mBJ predicts that Li4Na2PSb (space group Pmm2, #25) has a CBM effective mass of 1.02 m0.

r2SCAN+rVV10 predicts that I2Se2Sn3 (space group C2/m, #12) has a CBM effective mass of 0.31 m0.

DFT (LDA) gives ZnHfS3 (space group R-3c) a CBM effective mass of 0.36 m0.

DFT-HSE06 predicts that ZnTiF6 (space group Fm-3m) (remark: doubtful) has a CBM effective mass of 7.29 m0.

SCAN gives Li5PSe (space group P4/mmm) a CBM effective mass of 0.46 m0.

r2SCAN+D3(BJ)-ATM predicts that AuBiKRb (space group Ama2, #40) has a CBM effective mass of 0.29 m0.

optPBE-vdW gives Ba3NP (space group P63/mmc) a CBM effective mass of 0.36 m0.

DFT-r2SCAN gives Pt4Se3S (space group I-42m) a CBM effective mass of 0.75 m0.